Crystal & Space group & Method & Calculated direct gap E$_{g}$,dir [eV] \\
\hline
Cs$_{4}$Rb$_{2}$PAs & #187 & HSEsol & 0.680 \\